the reaction RhH(CO)* → RhH* + CO* on Rh(111); optB88-vdW//rev-vdW-DF2 (remark: the same calculation in rev-vdW-DF2 missed its lab check); activation barrier from the adsorbed reactant: 0.26 eV
PFO(ads) → PF(ads) + O(ads) on the Mo(110) surface; optB88-vdW//rev-vdW-DF2 (remark: the same calculation in rev-vdW-DF2 missed its lab check); activation barrier from the adsorbed reactant: 0.41 eV
the reaction Ru(Cp)* → Ru(cyclo[CCHCHCHCH])* + H* on Ru(10-15); optB88-vdW//rev-vdW-DF2 (remark: the same calculation in rev-vdW-DF2 missed its lab check; the barrier may be far too high, as the path may not begin at the reactant's lowest pose); activation barrier from the adsorbed reactant: 1.06 eV
C2H5* → CH3* + CH2* on Ir(111); rev-vdW-DF2 (remark: this method missed its lab check); activation barrier from the adsorbed reactant: 1.40 eV
the reaction TiCpCl2* → TiCpCl* + Cl* on Si-terminated C49-TiSi2(021) (axes a < c < b); RPBE//rev-vdW-DF2 (remark: the surface itself rearranges; a much lower path may exist); activation barrier from the adsorbed reactant: 0.61 eV